Computed values

Formula	Symmetry	Case	Functional	Remark	Result
NbW₃	P4₂/mmc	Ti incorporated on the Nb sublattice, site fraction 1/8	r2SCAN+rVV10	-	N(E) within ~0.4 eV of EF 0.646 states/eV per atom
Pt₃S₂Se₂Te₂	C2/m	neutral Pt self-interstitial, cell size N_atoms = 27	HSE06+D3(BJ)	-	N(E) within ~0.4 eV of EF 0.185 states/eV per atom
Ca₂Au₃Bi	P6/mmm	Sr incorporated on the Ca sublattice (next to 12 Au and 2 Ca), site fraction 1/12	DFT (PBEsol)	doubtful	N(E) within ~0.4 eV of EF 0.360 states/eV per atom
NbNiSi	Pnma	-	HSE06 hybrid DFT	-	N(E) within ~0.4 eV of EF 0.402 states/eV per atom
Sc₃TaPt₁₂	P4/mmm	-	r2SCAN+D3(BJ)	-	N(E) within ~0.4 eV of EF 0.424 states/eV per atom
Ti₂Zn₅Sn	Pbam	Ag incorporated on the Zn sublattice (site 3 of 3), site fraction 1/20	HSE06 hybrid DFT	-	N(E) within ~0.4 eV of EF 0.363 states/eV per atom
CsNaCd₂Sb₂	P-3m1	As incorporated on the Sb sublattice, site fraction 1/8	r2SCAN+SOC	-	N(E) within ~0.4 eV of EF 0.045 states/eV per atom
Sc₂Pd₂Ag	P4/mbm	Fe incorporated on the Pd sublattice, site fraction 1/12	HSE06 hybrid DFT	-	N(E) within ~0.4 eV of EF 0.519 states/eV per atom
CoNi₂Cu₃Al₆	Cmmm	-	HSE06 hybrid DFT	-	N(E) within ~0.4 eV of EF 0.188 states/eV per atom; degree of spin polarisation around EF -12.39 %; largest local spin magnetic moment μ_spin 1.377 μ_B
Ti₅Ru₈Al₃	P2/m	neutral Ru-on-Ti antisite (next to 1 Al, 8 Ru and 5 Ti), cell size N_atoms = 32	HSE03	-	N(E) within ~0.4 eV of EF 0.389 states/eV per atom
ScTiO	P4/nmm	neutral O interstitial, 24-atom cell	HSE06 hybrid DFT	-	N(E) within ~0.4 eV of EF 0.429 states/eV per atom
IrCo₆Ni	P-6m2	neutral Co vacancy (site 2 of 2), cell size N_atoms = 24	r2SCAN+rVV10	-	N(E) within ~0.4 eV of EF 0.828 states/eV per atom; degree of spin polarisation around EF -58.39 %; total magnetic moment per cell 35.44 μ_B; largest local spin magnetic moment μ_spin 1.989 μ_B
TiRuNiAl	Pmmm	Au substituting for Ru, 1 in 8	vdW-DF2	-	N(E) within ~0.4 eV of EF 0.737 states/eV per atom
SrCu₂O₃	Cmmm	In incorporated on the Sr sublattice, site fraction 1/6	r2SCAN+D3(BJ)	-	N(E) within ~0.4 eV of EF 0.309 states/eV per atom
MgRh₂Si	P4/mmm	In incorporated on the Mg sublattice, site fraction 1/8	HSE06 hybrid DFT	-	N(E) within ~0.4 eV of EF 0.220 states/eV per atom
U₃As₄	I-43d	Sb incorporated on the As sublattice, site fraction 1/16	rVV10	-	N(E) within ~0.4 eV of EF 1.696 states/eV per atom; degree of spin polarisation around EF 79.50 %; total magnetic moment per cell 23.91 μ_B; largest local spin magnetic moment μ_spin 1.801 μ_B
Sr₂TiAlO₆	Fm-3m	-	optB86b-vdW	-	N(E) within ~0.4 eV of EF 0.480 states/eV per atom
NbVFe2	P4/mmm	neutral Nb vacancy, 32-atom cell	SCAN+rVV10	doubtful	N(E) within ~0.4 eV of EF 0.865 states/eV per atom; degree of spin polarisation around EF 4.97 %; total magnetic moment per cell 17.91 μ_B; largest local spin magnetic moment μ_spin 2.385 μ_B
HfTiRu	Cmcm	-	WC	-	N(E) within ~0.4 eV of EF 1.017 states/eV per atom
La₂Au₄CuGa₃	P-4m2	-	HSE06 hybrid DFT	-	N(E) within ~0.4 eV of EF 0.435 states/eV per atom
TiRu₅Al₄	P4/mmm	neutral Ru-on-Al antisite (site 1 of 2), cell size N_atoms = 40	r2SCAN meta-GGA	-	N(E) within ~0.4 eV of EF 0.632 states/eV per atom
Co₂NiCu	I-4m2	neutral Co vacancy (site 2 of 2), cell size N_atoms = 32	DFT (PBEsol)	-	N(E) within ~0.4 eV of EF 1.187 states/eV per atom; degree of spin polarisation around EF -68.42 %; total magnetic moment per cell 29.56 μ_B; largest local spin magnetic moment μ_spin 1.782 μ_B
FeRh₄ZnSnPb	I-4m2	-	BEEF-vdW	-	N(E) within ~0.4 eV of EF 0.615 states/eV per atom; degree of spin polarisation around EF -50.86 %; largest local spin magnetic moment μ_spin 3.085 μ_B
Zr4InN2	Cmcm	Cd substituting for In, 1 in 4	TM	-	N(E) within ~0.4 eV of EF 0.391 states/eV per atom
cobalt dioxide	-	Ni incorporated on the Co sublattice in a sheet, site fraction 1/12	DFT (PBEsol)	-	N(E) within ~0.4 eV of EF 0.737 states/eV per atom; degree of spin polarisation around EF -61.14 %; total magnetic moment per cell 10.98 μ_B; largest local spin magnetic moment μ_spin 0.754 μ_B
NbIr3	Pm-3m	Co substituting for Ir, 16.7% Co	MS-B86bl	-	N(E) within ~0.4 eV of EF 0.481 states/eV per atom
BaMgAgGa	R3m	-	BEEF-vdW	-	N(E) within ~0.4 eV of EF 0.639 states/eV per atom
LaPdNiSb₂	P4/nmm	-	r2SCAN+rVV10	-	N(E) within ~0.4 eV of EF 0.409 states/eV per atom
In₃AlN₃P	P3m1	neutral P vacancy, cell size N_atoms = 32	DFT (PBEsol)	-	N(E) within ~0.4 eV of EF 0.154 states/eV per atom
B2 VRu	Pm-3m	Pd substituting for V, 25% Pd	r2SCAN meta-GGA	-	N(E) within ~0.4 eV of EF 0.910 states/eV per atom
RuIn₂	P4/mmm	Mg incorporated on the In sublattice, site fraction 1/16	DFT (PBEsol)	-	N(E) within ~0.4 eV of EF 0.479 states/eV per atom
Pd₅Sn	R32	neutral interstitial H, cell size N_atoms = 24	DFT (PBEsol)	-	N(E) within ~0.4 eV of EF 0.677 states/eV per atom